Simulation summary

Within r2SCAN, the interface between crystalline NbZr and a-HfO2, with 7 O/nm² at the interface (remark: a learned potential made the glass; this method failed its lab check) is found to have an effective gate work function φ_m,eff of 3.559 eV.
Within r2SCAN with hybrid band edges, a film of a-HfO1.22N0.52 on Si3Ge (remark: a learned potential made the glass; this method failed its lab check) is found to have a CBO (HfO1.22N0.52 − Si3Ge) of 1.477 eV and a VBO (Si3Ge − HfO1.22N0.52) of 1.916 eV.
a film of a-Si0.9Y0.1O1.95 on GaN was studied in r2SCAN (remark: a learned potential made the glass), where its dielectric layer mass density equals 2.461 g/cm3 and its electronic contribution to the insulator's dielectric constant equals 2.251.
Within r2SCAN with HSE06 band edges, the interface between largely disordered HfNi and a-ZrO2, with 2 O/nm² at the interface (remark: a learned potential made the glass; doubtful) is found to have a p-type barrier height of 4.351 eV.
monoclinic Ta2Te3(20-1) grown on TaN(10-11) (P-62m) was studied in r2SCAN+rVV10, where its work of separation equals 0.90 J m⁻², its shortest interfacial contact distance equals 2.77 angstrom and its contact potential difference V_CPD equals 0.71 eV.
Within r2SCAN+rVV10 with HSE06 band edges, a hexagonal Ru(0001) contact to wurtzite-derived Mg2PN3(100) (remark: this method failed a lab check: a barrier's change between two metals on one substrate) is found to have an n-type barrier height of 3.25 eV and a p-type barrier height of 1.90 eV.
Within r2SCAN, an a-SiO2/mostly crystalline HfO2 interface with a 50/50 B/Ca mixed-oxide layer (remark: a learned potential made the glass) is found to have a Vth change of -0.657 V, a thickness increase of 2.082 angstrom and an E_form per cation w.r.t. crystalline oxide of -0.391 eV.
Within r2SCAN+rVV10 with HSE06 band edges, I4/mcm KN3(001) on I4/mmm Sr2TiO4(001) is found to have a VBO (KN3 − Sr2TiO4) of -1.01 eV and a CBO (KN3 − Sr2TiO4) of 0.97 eV.
Within r2SCAN+rVV10, the Pb-terminated PbTiO3(100)–Co(0001) interface (remark: this method failed a lab check: a work of adhesion's change between two substrates) is found to have a work of separation of 1.04 J m⁻², an adhesion work (no more than twice the surface energy of the metal) of 1.04 J m⁻² and a wetting angle of 126 deg.
Mg2Cu deposited on H-terminated diamond(001) was studied in r2SCAN with HSE06 band edges (remark: this method failed its lab check), where its n-type barrier height equals 4.71 eV and its p-type barrier height equals 0.59 eV.
Within r2SCAN, PdSn4 on β-Ga2O3(100) is found to have a specific interfacial energy of 1.15 J m⁻².
the interface between Hf3Pt and a-SiO2 was studied in r2SCAN with HSE06 band edges (remark: a learned potential made the glass; doubtful), where its p-type barrier height equals 5.535 eV.